{"formula": "gas-phase dissociative ionization e⁻ + Sc(NH2)(OEt)2 → Sc(OEt)2 + NH2⁺ + 2 e⁻", "xc": "r²SCAN-D4//ωB97X-D3(BJ)", "remark": "not checked against measurements", "thermochemical reaction threshold ΔE(0 K) [eV]": 15.14}
{"formula": "a-InGaZnO (In:Ga:Zn = 2:1:3)", "case": "O atom (neighbours In at 2.14 Å (which has 5 O), In at 2.24 Å (6 O), In at 2.26 Å (5 O), In at 2.30 Å (6 O)), defect-free, quenched sample 4, 1 eV broadening, energy scale calibrated to ZnO's measured peak", "xc": "r²SCAN with half a core hole", "remark": "such values missed their lab check; a learned potential made the glass", "oxygen K-edge photoabsorption onset (defined by σ reaching 0.25 Mb) [eV]": 531.24, "O K-edge XAS centroid (528–548 eV) [eV]": 538.14, "O K-edge XANES peak energy (peak 1 of 3) [eV]": 533.0, "O K-edge NEXAFS peak energy (2nd peak out of 3) [eV]": 537.7, "hν at O K-edge XAS peak 3 of 3 [eV]": 546.4}
{"formula": "hydroxylated m-HfO₂(1̄11) surface (OH coverage: 2.3 nm⁻² terminal, 2.3 nm⁻² bridging)", "case": "band of the antisymmetric Si-Cl stretch of Cl bonded to Hf and Si (one mode per cell) at the reacting site after the step O-H* + Si(nPr)Cl3 → O-Si(nPr)Cl2* + HCl, 1.3 nm² cell", "xc": "rev-vdW-DF2", "remark": "such values missed their lab check in r2SCAN+rVV10; the product may have lower forms", "harmonic normal-mode frequency [cm-1]": 293}
{"formula": "orthorhombic ScPtGa", "sg": "Pnma, #62", "case": "averaged over orientations, single crystal with fully diffuse surfaces", "xc": "RPBE + a Boltzmann size-effect model", "remark": "not checked against measurements; its bulk resistivity comes from a calculation that missed its lab check", "ρ_film (5 nm, 295 K) [μΩ·cm]": 49.8, "ρ_film (10 nm, 295 K) [μΩ·cm]": 41.3, "ρ_film (20 nm, 295 K) [μΩ·cm]": 37.0, "ρ_film (50 nm, 295 K) [μΩ·cm]": 34.6}
{"formula": "gas-phase abstraction ScCp2Cl + SiCl3 → ScCp2 + SiCl4", "xc": "transition-state theory with Eckart tunneling on ωB97M-V//ωB97X-D3(BJ)", "remark": "not checked against measurements; in ωB97M-V at 300 °C it's limited by the products' separation, so only an upper bound; overstated, as the saddle lies below the reactants", "log10(k∞/cm³ molecule⁻¹ s⁻¹) at 100 °C": -12.9, "log10(k∞/cm³ molecule⁻¹ s⁻¹) at 200 °C": -12.5, "log10(k∞/cm³ molecule⁻¹ s⁻¹) at 300 °C": -12.4, "log10(k∞/cm³ molecule⁻¹ s⁻¹) at 400 °C": -12.6}
{"formula": "gas-phase ligand exchange Al(CH3CH(CH3)O)(CH3)2 + GeH4 → AlH(CH3)2 + GeH3OCH(CH3)2", "xc": "transition-state theory with Eckart tunneling on ωB97M-V//ωB97X-D3(BJ)", "remark": "not checked against measurements; in ωB97M-V at 300 °C it's limited by the products' separation, so only an upper bound", "log10 of the fraction of collisions leading to reaction at 100 °C (high-pressure limit)": -16.0, "log10 of the fraction of collisions leading to reaction at 200 °C (high-pressure limit)": -12.3, "log10 of the fraction of collisions leading to reaction at 300 °C (high-pressure limit)": -10.1, "log10 of the fraction of collisions leading to reaction at 400 °C (high-pressure limit)": -9.1}
{"formula": "cubic CoSi₂", "sg": "Fm3̄m, #225", "case": "Rh hopping between interstitial positions", "xc": "PBEsol on r²SCAN geometries", "remark": "not checked against measurements", "migration energy for three-dimensional diffusion [eV]": 2.62, "dissolution energy of Rh at the rate-limiting saddle point (reference: bulk rhodium) [eV]": 1.81}
{"formula": "amorphous indium zinc oxide with an atomic In:Zn ratio of 2:1", "case": "O atom (bonded to 1 In and 3 Zn; 3.86 Å from the defect) at interstitial H (charge -1; as a hydroxyl; nearest metals In at 2.4 Å, In at 2.5 Å, Zn at 2.6 Å, In at 2.7 Å and In at 2.8 Å)", "xc": "DFT-r2SCAN", "remark": "not checked against measurements; a learned potential made the glass; it may ionize in a larger cell; metals trap two of the electrons, and in HSE06 such forms are almost never as stable as charge +1; includes a lasting rearrangement of the glass; without the cell's charged background, about 0.2 eV higher per unit of positive charge; with the core hole its sign may differ", "initial-state contribution to the O 1s binding energy shift from the average over O atoms in the defect-free film [eV]": -0.45, "initial-state O 1s core-level shift (CLS) from the same atom's binding energy in the pristine structure [eV]": 0.10}
{"formula": "otherwise clean InSb(110)", "case": "reaction C2H5* + H* → C2H6(g) (recombinative desorption) at two top atoms that face each other across a trough (In-C2H5 and Sb-H), 1.80 nm² cell", "xc": "transition-state theory on HSE06-D3(BJ)//r²SCAN+rVV10", "remark": "r2SCAN+rVV10 missed its lab check on barriers", "log k (base 10, s⁻¹), 300 °C": 5.1, "log k (base 10, s⁻¹), 400 °C": 6.1, "log k (base 10, s⁻¹), 500 °C": 6.9}
{"formula": "zinc-blende GaAs", "sg": "F-43m", "case": "N migration by the interstitial mechanism, path: the lowest for long-range travel, charge -1", "xc": "DFT-HSE06", "remark": "the same calculation in r2SCAN missed its lab check", "lowest principal value of the migration dipole tensor, P_saddle − ⟨P_ground⟩ with the ground state averaged over its orientations (positive when it dilates the lattice) [eV]": -3.4, "intermediate principal value of the saddle-point elastic dipole tensor relative to the orientation-averaged ground state (positive = expansive) [eV]": 3.4, "largest eigenvalue of ΔPij = Pij(saddle) − ⟨Pij(ground state)⟩ averaged over orientations (positive for lattice expansion) [eV]": 4.8}
{"formula": "MoSSe homobilayer with atomic sequence S-Mo-Se-Se-Mo-S from the bottom, on the sliding pathway from AbA BcB to AbA CaC", "case": "at +2% biaxial strain, sites lettered from the bottom, anions in capitals", "xc": "rev-vdW-DF2", "remark": "the same calculation in r2SCAN+rVV10 missed its lab check; sensitive to the choice of valence shells", "FK-model width of a shear domain boundary [nm]": 3.63}
{"formula": "hexagonal WC", "sg": "P6̄m2, #187", "case": "random substitution of tungsten by copper, 2.9 per 100 lattice sites, or 6% of the W sites", "xc": "DFT-PBEsol", "density [g/cm3]": 15.3, "(V − V_perfect)/V_perfect at equal number of lattice sites (uncertainty ≥ 0.5 pp) [%]": -0.3}
{"formula": "amorphous indium zinc oxide with an atomic In:Zn ratio of 1:5", "case": "Zn atom (bonded to 4 O at 1.91 to 2.03 Å) (the 2nd highest in coupling of 3 such), defect-free, quenched sample 4", "xc": "HSE06 on r²SCAN geometries", "remark": "such values missed their lab check; a learned potential made the glass", "C_Q(⁶⁷Zn) [MHz]": -18.6}
{"formula": "amorphous Ga-Zn oxide (Ga:Zn = 1:1)", "case": "O atom (bonded to 1 Ga and 2 Zn at 1.82 to 1.96 Å), defect-free, quenched sample 3", "xc": "DFT-r2SCAN", "remark": "such values missed their lab check; a learned potential made the glass", "NQCC C_Q for ¹⁷O [MHz]": 4.88, "EFG tensor asymmetry": 0.31}
{"formula": "zinc-blende Si₀.₅Ge₀.₅", "case": "B_Si-Fᵢ pair, an ordered alloy, charge -1, spin 1/2, about C3v symmetry", "xc": "PBEsol on HSE06 geometries", "remark": "this charge is never the stable one; probably depends on the cell's size", "summed spin population Σρ(B) [electrons]": 0.01, "summed spin population Σρ(F) [electrons]": 0.03, "summed spin population Σρ(Ge) [electrons]": 0.52, "summed spin population Σρ(Si) [electrons]": 0.44}
{"formula": "Zn2SnO4 (P4122) with Hf on 12.5% of the Zn sites (3.1×10²¹ cm⁻³)", "case": "periodic array of neutral dopants, site beside 6 O, at the undoped r2SCAN lattice, site symmetry 1, no spin-orbit coupling", "xc": "LAK on r²SCAN geometries", "remark": "not checked against measurements; another form is close in energy, and other methods may prefer it", "calculated Ē_IB − E_VBM of the lowest in-gap impurity band [eV]": 0.16, "calculated lower band edge of the lowest impurity band inside the band gap above the valence-band top [eV]": 0.03, "calculated upper edge of the lowest in-gap impurity band above the VBM [eV]": 0.27, "filling of the lowest impurity band in the gap [%]": 100, "share on Hf of the lowest impurity band in the gap [%]": 1, "localization on the atoms neighbouring Hf of the lowest in-gap impurity band [%]": 9}